First-principles data

1. Pt₂S₃Te (Pm, monoclinic): DFT (LDA) calculated band gap 0.00 eV